Computed values

Task: estimate the r²SCAN+rVV10 result for GaN with dual cation substitution by Be (12.5%) and Ge (12.5%) in the layered-hexagonal (h-BN-type) phase, layers held planar (0 GPa, Ga36Be6Ge6N48 quasirandom supercell, single configuration) (remark: the same calculation in HSE06 missed its lab check).
Answer: theoretical E_gap (counting any defect levels) 1.3 eV

Q: What does HSE06 on r²SCAN+rVV10 geometries give for a bilayer of α-In2Se3-type Al2Te3 (fourfold side down) in AbBcA CaAbC stacking (stacking written from the bottom layer up, anion sites capitalized) (remark: not checked against measurements; rough, as the gap is nearly or fully closed)?
A: The theoretical E_gap is 0.1 eV.

Task: estimate the HSE06 on r²SCAN+rVV10 geometries result for HfO2 (polar orthorhombic, No. 29) doped with Ca and Mo on 3.12% and 3.12% of the cation sites respectively (0 GPa, one Hf30CaMoO64 quasirandom supercell, spatially uniform +P to −P switching, cross-plane oxygen motion through Pbcm).
Answer: theoretical E_gap (at the transition state) 3.1 eV

Q: What does PBEsol give for antipolar o-ZrO2 (Pbca) with 6.25% Ho cation substitution compensated by 1.56% vacancies on the O sublattice (0 GPa, Zr30Ho2O63 quasirandom supercell, single configuration) (remark: not checked against measurements; 4f levels left out)?
A: The theoretical E_gap (counting any defect levels) is 3.4 eV.

Q: What does LDA give for GaN with dual cation substitution by Ca (16.7%) and Nb (8.33%) in the layered-hexagonal (h-BN-type) phase, layers held planar (0 GPa, Ga36Ca8Nb4N48 quasirandom supercell, single configuration) (remark: the same calculation in HSE06 missed its lab check)?
A: The theoretical E_gap (counting any defect levels) is 1.0 eV.

Task: estimate the HSE06 on r²SCAN+rVV10 geometries result for polar Pca2₁ Hf0.5Zr0.5O2 with anion-site N at 3.12% and charge-compensating O vacancies at 1.56% of the O sites ((001) film, 0% biaxial strain, Hf16Zr16O61N2 SQS cell, homogeneous polarization switching via the tetragonal phase) (remark: the tetragonal structure is distorted).
Answer: theoretical E_gap (at the transition state) 4.9 eV

Q: What does HSE06 on r²SCAN+rVV10 geometries give for a bilayer of H-WSTe (S-W-Te from the bottom) in AbA BaB stacking (stacking written from the bottom layer up, anion sites capitalized) (remark: not checked against measurements)?
A: The theoretical E_gap is 0.3 eV.

Task: estimate the r²SCAN result for AlN with dual cation substitution by Sr (4.17%) and Si (4.17%) in the layered-hexagonal (h-BN-type) phase, layers held planar (0 GPa, Al44Sr2Si2N48 quasirandom supercell, single configuration) (remark: the same calculation in HSE06 missed its lab check).
Answer: theoretical E_gap (counting any defect levels) 3.5 eV

Task: estimate the HSE06 on r²SCAN+rVV10 geometries result for wurtzite Zn0.67Mg0.33O:Sn with 4.17% cation-site substitution and 4.17% of cation sites vacant for charge compensation (stress-free, single Zn28Mg16Sn2O48 special quasirandom structure, lowest-barrier path found without constraints for polarization reversal in 48 formula units).
Answer: theoretical E_gap (at the transition state) 3.3 eV

Q: What does HSE06 give for wurtzite GaN co-doped with Zn (37.5% of cation sites) and W (12.5% of cation sites) (0 GPa, Ga24Zn18W6N48 quasirandom supercell, single configuration) (remark: this method missed its lab check)?
A: The theoretical E_gap (counting any defect levels) is 0.9 eV.

Task: estimate the PBEsol result for NaCl-type AlN with 4.17% B and 4.17% La substitution on the cation sublattice (0 GPa, Al44B2La2N48 quasirandom supercell, single configuration) (remark: the same calculation in HSE06 missed its lab check).
Answer: theoretical E_gap (counting any defect levels) 3.3 eV

Q: What does DD-PBE0 on r²SCAN+rVV10 geometries give for perovskite SrZrO3 with 1 Ge for Zr in 8 formula units (stress-free, space group P-1) (remark: not checked against measurements)?
A: The theoretical E_gap is 5.8 eV.

Task: estimate the HSE06 on r²SCAN+rVV10 geometries result for wurtzite AlN co-doped with Zn (16.7% of cation sites) and Zr (16.7% of cation sites) ((0001) thin film, in-plane biaxial strain 0%, one Al32Zn8Zr8N48 quasirandom supercell, homogeneous ferroelectric switching along the path through the planar h-BN-like configuration).
Answer: theoretical E_gap (at the transition state) 1.9 eV

Q: What does HSE06 give for polar orthorhombic (Pca21) Hf0.75Zr0.25O2 with Si on 3.12% of the cation sites (0 GPa, Hf23Zr8SiO64 quasirandom supercell, single configuration) (remark: not checked against measurements)?
A: The theoretical E_gap (counting any defect levels) is 5.8 eV.

Q: What does HSE06 on r²SCAN+rVV10 geometries give for w-GaN:In with In at 16.7% of cation sites ((0001) thin film, in-plane biaxial strain -1%, one Ga40In8N48 quasirandom supercell, homogeneous ferroelectric switching along the path through the planar h-BN-like configuration)?
A: The theoretical E_gap (at the transition state) is 2.9 eV.

Task: estimate the r²SCAN result for Si/C co-substituted zinc-blende AlN with cation-site Si and anion-site C fractions of 8.33% and 8.33% respectively (0 GPa, Al44Si4C4N44 quasirandom supercell, single configuration) (remark: the same calculation in HSE06 missed its lab check).
Answer: theoretical E_gap (counting any defect levels) 2.9 eV

Q: What does HSE06 on r²SCAN+rVV10 geometries give for perovskite CaTiO3:Nd,Al (2 Nd_Ca + 2 Al_Ti per 8 f.u.) (SQS (one configuration), zero-stress relaxation, space group Pm) (remark: not checked against measurements; 4f levels left out)?
A: The theoretical E_gap is 3.8 eV.

Task: estimate the HSE06 on r²SCAN+rVV10 geometries result for the perovskite compound GdScO3 (coherent (110) layer, biaxial misfit strain um = +2%, Pnma phase) (remark: not checked against measurements; 4f levels left out).
Answer: theoretical E_gap 6.4 eV

Task: estimate the HSE06 on r²SCAN+rVV10 geometries result for AlN with dual cation substitution by Ca (8.33%) and Zr (8.33%) in the layered-hexagonal (h-BN-type) phase, layers held planar (epitaxial constraint: wurtzite-phase (0001), biaxial strain +2%, single quasirandom configuration, Al40Ca4Zr4N48) (remark: this method missed its lab check).
Answer: theoretical E_gap (counting any defect levels) 2.6 eV

Task: estimate the PBEsol result for Sc,W:Hf0.5Zr0.5O2, orthorhombic Pbcn, 6.25% Sc + 3.12% W on cation sites (0 GPa, Zr15Hf14Sc2WO64 quasirandom supercell, single configuration) (remark: not checked against measurements).
Answer: theoretical E_gap (counting any defect levels) 3.1 eV

Task: estimate the HSE06 on r²SCAN+rVV10 geometries result for lanthanum-doped Hf0.25Zr0.75O2 in the polar Pca2_1 phase, La on 6.25% of cation sites with compensating V_O on 1.56% of O sites (no applied stress, Zr23Hf7La2O63 quasirandom supercell (one configuration), homogeneous reversal via polar-spacer layer interchange).
Answer: theoretical E_gap (at the transition state) 5.2 eV

Task: estimate the optB86b-vdW result for a stack of two WSSe monolayers with opposing dipoles (S-W-Se/Se-W-S) in the AbA BcB arrangement (+4% in-plane biaxial strain, sites labeled bottom to top, uppercase for anions and lowercase for cations) (remark: not checked against measurements).
Answer: theoretical E_gap 0.8 eV

Q: What does HSE06 on r²SCAN+rVV10 geometries give for tin-doped tetragonal-phase Hf0.5Zr0.5O2 (P42/nmc), doping level 6.25% of cation sites (film constrained in plane to the (111) net of the polar phase, biaxially strained by -2%, own lowest-energy orientation, alloy modeled by one Hf15Zr15Sn2O64 SQS) (remark: not checked against measurements; the tetragonal cell is distorted, and is tetragonal only on average)?
A: The theoretical E_gap (counting any defect levels) is 5.6 eV.

Q: What does LDA give for GaN with dual cation substitution by Li (4.17%) and Si (8.33%) in the layered-hexagonal (h-BN-type) phase, layers held planar (0 GPa, Ga42Si4Li2N48 quasirandom supercell, single configuration) (remark: the same calculation in HSE06 missed its lab check)?
A: The theoretical E_gap (counting any defect levels) is 1.6 eV.